DFT results

[the Boltzmann equation for a metal (on r2SCAN's electron-phonon coupling, with PBEsol's spin-orbit correction)] C49 HfGe2: r2SCAN electron mean free path at room temperature, including any spin-orbit correction = 9.1 nm, phonon-limited electrical resistivity at room temperature (r2SCAN, including any spin-orbit correction) = 29.25 μΩ cm, electrical resistivity of a square nanowire 8 nm wide at room temperature (r2SCAN, with any SOC correction) = 43.0 μΩ cm, Drude scattering time τ at room temperature = 13.0 fs, ρ_max/ρ_min over directions (r2SCAN, SOC-corrected where applicable) = 3.19, ρ_ph(300 K) along the best-conducting direction (r2SCAN, SOC-corrected where applicable) = 22.24 μΩ cm
[r2SCAN+rVV10] Pb9Cl2O8F16 (R-3): bulk modulus B = 47 GPa
[Boltzmann equation in the hybrid HSE06] CuV2O6 (P-1), temperature: 300 (remark: without scattering by spins): orientationally averaged κ_ph at room temperature from the BTE with HSE06 force constants = 4.12 W/m·K, LTC in the most thermally resistive direction at room temperature from the phonon Boltzmann equation at the HSE06 level = 2.33 W/m·K, HSE06 Boltzmann-transport lattice thermal conductivity anisotropy (highest/lowest direction) at room temperature = 2.48
[DFT (r2SCAN)] Na3MgTl4 (I4/mmm): calculated band gap = 0.00 eV
[DFT (r2SCAN)] NdRb2P5O15 (Cc): G-modulus = 29 GPa, Young's modulus E = 74 GPa
[r2SCAN+rVV10] SrPtAs (P213), (110) surface: electron work function = 2.55 eV
[r2SCAN+U, with PBEsol+U's ε∞] TiMnRa2O5 (Ima2): maximum zone-center phonon frequency with LO-TO splitting = 738 cm^-1, maximum refractive index n over all polarization directions = 2.35
[r2SCAN+rVV10] In4SbS8 (Cm): E_f = -0.54 eV atom⁻¹
[DFT (r2SCAN)] Pd2AgBi (Fm-3m), (211) surface: electron work function = 4.42 eV
[DFT (r2SCAN)] PbBe2SiP4 (I-4): bulk modulus B = 83 GPa
[PBEsol, with the gap widened to HSE06's] MgBeSn2P4 (I-4): high-frequency dielectric constant with the band gap corrected to the HSE06 value = 9.0, static relative permittivity ε_r with the bandgap opened to match HSE06 = 11.4
[Boltzmann equation in r2SCAN] Cu2SiTe2Se (Cmc21): off-diagonal fraction κ_OD/κ_L at room temperature (BTE, r2SCAN) = 1.92 %, κ_L,max/κ_L,min at room temperature (r2SCAN, BTE) = 1.06, lattice contribution to the thermal conductivity along the least conducting axis at room temperature, calculated by solving the BTE with the r²SCAN functional = 4.84 W/m·K, r2SCAN Boltzmann-equation mean phonon linewidth relative to frequency at room temperature = 1.50 %, κ_l,avg at room temperature (r²SCAN) = 4.96 W/m·K
[r2SCAN+rVV10] AlFe2Nd (Pmma): hyperbolic window width ΔE = 0.00 eV, C* value in CIELAB colour space = 0.0, L* = 77, CIE a* = 0.00, CIELAB yellow-blue coordinate b* = 0.0, minimum plasma energy over polarizations = 2.72 eV
[DFT (r2SCAN)] Co7V (Fm-3m): bulk modulus B = 179 GPa
[rev-vdW-DF2] Rh7Pt2 (P-31m): net magnetization = 0.00 μB per atom
[an optimally tuned hybrid] TiMgN2 (R-3m): calculated band gap = 1.07 eV
[DFT (r2SCAN)] YCu4Zn2 (I4/mmm), (211) surface: electron work function = 4.00 eV
[r2SCAN+rVV10] VSbO5 (C2/c), (100) slab: specific surface energy = 0.88 J/m²
[DFT (r2SCAN)] AgCd2AlSe4 (I-42m), (001) surface: specific surface energy = 0.43 J/m²
[DFT (r2SCAN)] Fe4MnGe3 (Pm): largest local moment = 3.53 Bohr magnetons, J_s = 0.00 T, Fermi-level spin polarization magnitude = 0.00 %, energy change from FM to the most stable non-FM ordering = -9 meV per magnetic atom
[the Bethe-Salpeter equation for an X-ray absorption spectrum (on r2SCAN's bands)] ZrCe4O10 (R-3m) (remark: at one of O's 5 sites): σ_abs at the first O K-edge XAS peak (BSE) = 1.56 Mb
[DFT (r2SCAN)] lime (CaO), temperature: 300, carriers: electrons, doping: 19: thermoelectric power factor (PF) anisotropy ratio, best/worst axis, with electron doping optimised for the best axis (AMSET, T = 300 K) = 1.0, peak dimensionless figure of merit for electron carriers at room temperature with an assumed phonon thermal conductivity κ_ph = 0.42, deformation potential constant E_1 for electrons = 3.2 eV, optical dielectric constant (AMSET input) = 3.5
[hybrid DFT (HSE06)] sodalite-type Al6Ca4O13: calculated band gap = 5.60 eV
[DFT (r2SCAN)] Mn3GaVSe8 (R3m): bulk modulus B = 49 GPa
[hybrid DFT (HSE06)] ScY3O6 (Ia-3): calculated E_g^dir = 5.37 eV, calculated E_g (with SOC) = 5.35 eV
[r2SCAN+rVV10] RhGeTe (Pbca): G-modulus = 80 GPa, Young's modulus E = 198 GPa
[DFT (r2SCAN)] Zn2CuSr3 (Pnma): net magnetization = 0.00 μB per atom
[r2SCAN+rVV10] BiSiTe3 (P-31m): E_f = -0.22 eV atom⁻¹
[DFT (r2SCAN)] GaCo4Mn2Ge (R-3m): cell volume per atom = 11.4 Å^3/atom
[hybrid DFT (HSE06)] Al4Gd4O11 (Pm): calculated E_g^dir = 2.52 eV, calculated E_g (with SOC) = 2.23 eV
[r2SCAN+rVV10] AlTi2Si3 (Amm2): calculated band gap = 0.00 eV
[PBEsol+DMFT at 600 K with no U on the anions, paramagnetic, at long wavelengths] Fe7Si4O16 (P21/c) (remark: with a gap that is probably too wide): static electronic refractive index (DFT+DMFT) = 1.797